Calculated properties

| compound | case | functional | remark | result |
|---|---|---|---|---|
| hydroxylated (101) surface of α-cristobalite SiO$_{2}$, 4.9 OH nm⁻², all single silanols | reaction W(CO)6 → W(CO)5* + CO (neutral ligand's displacement), 1.63 nm² supercell | transition-state theory on ωB97M-V//r2SCAN+rVV10 | not checked against measurements | log10 of the number of barrier crossings per second per free site from the gas at 1 Torr, 100 °C -13.1; log10 of the number of barrier crossings per second per free site from the gas at 1 Torr, 200 °C -10.2; log10 of the number of barrier crossings per second per free site from the gas at 1 Torr, 300 °C -8.2; log10 of the number of barrier crossings per second per free site from the gas at 1 Torr, 400 °C -6.8; log₁₀ of the first-order rate constant for reaction from the adsorbed state, in s⁻¹, at 100 °C -7.9; log₁₀ of the first-order rate constant for reaction from the adsorbed state, in s⁻¹, at 200 °C -3.5 |
| H-terminated Si(001)-(2×1) except at the reaction site | reaction GeH4(g) → GeH3* + H* (dissociative adsorption) at the two atoms of one dimer (bare Si and bare Si), 2.36 nm² supercell | transition-state theory on rev-vdW-DF2//r2SCAN+rVV10 | r2SCAN+rVV10 missed its lab check on barriers | log10 of the number of barrier crossings per second per free site from the gas at 1 Torr, 400 °C 2.1; log10 of the number of barrier crossings per second per free site from the gas at 1 Torr, 600 °C 2.4; log10 of the number of barrier crossings per second per free site from the gas at 1 Torr, 800 °C 2.5; log10 of the number of barrier crossings per second per free site from the gas at 1 Torr, 1000 °C 2.7; log₁₀ of the first-order rate constant for reaction from the adsorbed state, in s⁻¹, at 400 °C 9.6; log₁₀ of the first-order rate constant for reaction from the adsorbed state, in s⁻¹, at 600 °C 10.2 |